Simulation summary

Calculations on Ca2BiO2(AsO4) in Cmc2_1, No. 36 with r²SCAN yield a maximum thickness-shear electromechanical coupling coefficient k² of 1.2 %, a maximum effective transverse piezoelectric coefficient e31,f of 0.52 C/m2 and a max. energy harvesting FoM of 2.0 GPa.
Calculations on Zn2Ge2AsP3 in C2, No. 5 with r²SCAN yield a maximum thickness-shear electromechanical coupling coefficient k² of 0.1 %, a maximum effective transverse piezoelectric coefficient e31,f of 0.11 C/m2 and a max. energy harvesting FoM of 0.1 GPa.
Calculations on Tl3AsS3 in R3m, No. 160 with r2SCAN+rVV10 and r2SCAN yield a maximum thickness-shear electromechanical coupling coefficient k² of 5.3 %, a maximum effective transverse piezoelectric coefficient e31,f of 0.28 C/m2 and a max. energy harvesting FoM of 0.37 GPa.
Calculations on BeSeO3·H2O in P2_12_12_1, No. 19 with r²SCAN yield a maximum thickness-shear electromechanical coupling coefficient k² of 0.8 %, a maximum effective transverse piezoelectric coefficient e31,f of 0.16 C/m2 and a max. energy harvesting FoM of 0.66 GPa.
With r2SCAN+U and HSE06, we obtain for Mn2TiSnO6 in R3, No. 146 a maximum thickness-shear electromechanical coupling coefficient k² of 3.7 %, a maximum effective transverse piezoelectric coefficient e31,f of 0.78 C/m2 and a max. energy harvesting FoM of 3.1 GPa.
With PBEsol+U, we obtain for TiNbO4 in I41md a maximum thickness-shear electromechanical coupling coefficient k² of 1.5 %, a maximum effective transverse piezoelectric coefficient e31,f of 1.44 C/m2 and a max. energy harvesting FoM of 2.2 GPa.
With r2SCAN+rVV10 and r2SCAN, we obtain for ordered Hg0.5Zn0.5Te in Pmn2_1, No. 31 a maximum thickness-shear electromechanical coupling coefficient k² of 0.2 %, a maximum effective transverse piezoelectric coefficient e31,f of 0.11 C/m2 and a max. energy harvesting FoM of 0.1 GPa.
With r²SCAN, we obtain for WO2(TeO3) in Cc a maximum thickness-shear electromechanical coupling coefficient k² of 69.9 %, a maximum effective transverse piezoelectric coefficient e31,f of 3.36 C/m2 and a max. energy harvesting FoM of 28.7 GPa.
With r²SCAN, we obtain for ordered inverse spinel Mg2TiO4 a maximum thickness-shear electromechanical coupling coefficient k² of 0.0 %, a maximum effective transverse piezoelectric coefficient e31,f of 0.06 C/m2 and a max. energy harvesting FoM of 0 GPa.
Calculations on CdGaAsS in R3m, No. 160 with r²SCAN yield a maximum thickness-shear electromechanical coupling coefficient k² of 0.1 %, a maximum effective transverse piezoelectric coefficient e31,f of 0.09 C/m2 and a max. energy harvesting FoM of 0.1 GPa.
With r²SCAN, we obtain for LaMg2H7 in P41212 a maximum thickness-shear electromechanical coupling coefficient k² of 0.0 %, a maximum effective transverse piezoelectric coefficient e31,f of 0.06 C/m2 and a max. energy harvesting FoM of 0.03 GPa.
Calculations on PdCrGeO6 in P4_2nm, No. 102 with r2SCAN and PBEsol+U yield a maximum thickness-shear electromechanical coupling coefficient k² of 0.1 %, a maximum effective transverse piezoelectric coefficient e31,f of 0.15 C/m2 and a max. energy harvesting FoM of 0.11 GPa.